Calculated properties

Compound; Space group; Case; Functional; Remark; Result; observed
ordered In0.5Ga0.5Te; I222; (001) plane strained biaxially by +2.4%; PET-MAD-S 1.6 (machine-learned potential); -; "energy relative to the unstrained cell 4.894 meV/atom; mean in-plane stress, positive in tension 1.023 GPa"; -
elemental iodine; Fmmm; under 2 GPa pressure; PBE+D3; -; density of states within about 0.4 eV of the Fermi level 0.514 states/eV per atom; -
CoRhFe2; P4/mmm; shear strain of +1.12% between the [100] and [001] directions; PW91; -; "density of states within about 0.2 eV of the Fermi level 0.888 states/eV per atom; mean Fermi velocity 2.767 10⁵ m/s; spin polarisation near the Fermi level -65.40 %; largest spin moment on one atom 2.874 μB"; -
Ru4WTaTi2; P4/mmm; -; DFT (PBE); -; density of states within about 0.2 eV of the Fermi level 1.249 states/eV per atom; -
Sb2GaAs3; P3m1; -; DFT (PBEsol); -; density of states within about 0.4 eV of the Fermi level 0.304 states/eV per atom; -
TlNaO2; R-3m; -; DFT (PBE); -; "lattice constant a 3.415 Å; lattice constant c 16.73 Å; density 7.644 g/cm³; mean distance to the nearest neighbour 2.378 Å"; a = 3.35, c = 16.52 Å (α-NaFeO2 type)
VPF; Cmmm; -; DFT (PBEsol); not the ground state; magnetic moment 0.37 μB per atom; -
Ge2SSe; R-3m; -; PET-OMat-S (machine-learned potential); -; volume 21.4 Å³ per atom; -
La2MoO6; P-31m; -; PET-OMat-S (machine-learned potential); -; bulk modulus 142 GPa; -
ReMoSSe3; P3m1; under 1 GPa pressure; PBE+D3(BJ); -; "lattice constant a 3.227 Å; lattice constant c 12.33 Å; density 8.226 g/cm³; mean distance to the nearest neighbour 2.475 Å; shortest distance from Re to its first shell of neighbours 2.370 Å; longest distance from Re to its first shell of neighbours 2.559 Å"; -
TaNbCN; R-3m; R-3m order with 38% unlike pairs; DFT (PBEsol); -; "density 11.49 g/cm³; mean distance to the nearest neighbour 2.182 Å; lattice constant a 3.125 Å; lattice constant c 61.45 Å"; -
GaAl2Sb3; Imm2; -; PET-MAD-S 1.6 (machine-learned potential); -; lowest optical phonon at the zone centre (negative if imaginary) 58.90 cm⁻¹; -